Computed values

formula & symmetry & method & result \\
\hline
Ir4PtNi & Pm & HSEsol & average DOS within approximately ±0.4 eV of the Fermi level 0.711 states/eV per atom; spin polarisation in the vicinity of the Fermi level 0.55 %; max. atomic spin moment ms 1.353 μ_B \\
CsNa2PO4 & I-42m & PET-MAD-S 1.6 (machine-learned potential) & G_VRH 18.86 GPa; modulus of elasticity (Hill average) 50.32 GPa; elastic stiffness constant C11 92.30 GPa; elastic stiffness constant C12 41.43 GPa; elastic stiffness constant C13 30.89 GPa; elastic stiffness constant C33 71.05 GPa \\